Computed values

Crystal; Case; Functional; Remark; Initial-state O 1s binding-energy shift (relative to its element's mean in the defect-free film) [eV]; Initial-state O 1s binding-energy shift (relative to the same atom without the defect) [eV]
reduced-density amorphous InGaZnO4 (ρ = 5.53 g cm⁻³); "O atom (bonded to 3 In; 2.82 Å from the defect) at interstitial H (charge +1; as a hydroxyl; nearest metals Zn at 2.3 Å, Zn at 2.4 Å, In at 2.5 Å, Ga at 2.7 Å and Ga at 3.4 Å)"; DFT (r2SCAN); "not checked against measurements; a learned potential made the glass; without the cell's charged background, about 0.2 eV higher per unit of positive charge; with the core hole its sign may differ"; -0.64; -0.03